{"compound": "MoSiC2", "space_group": "P-4m2", "system": "neutral F interstitial defect, under +1% of biaxial strain in the (001) plane (on the ordered crystal's own axes), 32-atom cell, from the pure elements", "method": "PBE", "formation energy [eV]": 0.09}
{"compound": "TiVC2", "space_group": "R-3m", "system": "neutral vanadium vacancy defect, 28-atom cell, from the pure elements", "method": "PBE", "formation energy [eV]": 6.25}
{"compound": "zirconium titanate (ZrTiO4)", "space_group": "P21/m", "system": "neutral O vacancy defect (site 3 of 4), 24-atom cell, from the pure elements", "method": "revPBE", "remark": "doubtful: it includes the strain energy of another functional's geometry", "formation energy [eV]": 4.78}
{"compound": "magnesium titanium trioxide (MgTiO3)", "system": "neutral Mg antisite on the Ti site in a sheet, 30-atom cell, from the pure elements", "method": "r²SCAN", "formation energy [eV]": 7.17}
{"compound": "δ-Pd2Al3", "space_group": "P-3m1", "system": "neutral Pd vacancy defect, 30-atom cell, Al-rich", "method": "TPSS", "remark": "doubtful: it includes the strain energy of another functional's geometry", "formation energy [eV]": 0.89}
{"compound": "hexagonal titanium diboride", "system": "neutral B vacancy defect, 24-atom cell, Ti-rich", "method": "PBEsol", "formation energy [eV]": 2.02}
{"compound": "Si2CGe", "space_group": "R3m", "system": "neutral Ge interstitial, 28-atom cell, from the pure elements", "method": "PBEsol", "remark": "doubtful", "formation energy [eV]": 0.23}
{"compound": "2H-WSe2", "space_group": "P63/mmc", "system": "neutral H interstitial, 24-atom cell, W-rich", "method": "optB88-vdW", "remark": "doubtful: it includes the strain energy of another functional's geometry", "formation energy [eV]": 1.21}
{"compound": "GeSi7", "space_group": "R3", "system": "neutral Si-on-Ge antisite, 32-atom cell, Si-rich", "method": "PET-MAD-S 1.6 (machine-learned potential)", "formation energy [eV]": 1.58}
{"compound": "SrPd2As2", "space_group": "P4/nmm", "system": "neutral Pd vacancy defect (4-fold site), 30-atom cell, from the pure elements", "method": "MACE-MPA-0 (machine-learned potential)", "formation energy [eV]": 1.10}
{"compound": "WReO6", "space_group": "Cmmm", "system": "neutral O vacancy defect (site 2 of 6), 24-atom cell, from the pure elements", "method": "r²SCAN", "formation energy [eV]": 4.18}
{"compound": "Pb2SnI6", "space_group": "P-3m1", "system": "neutral Sn vacancy defect, 36-atom cell, from the pure elements", "method": "PET-OMat-S+D3(BJ) (machine-learned potential)", "formation energy [eV]": 2.25}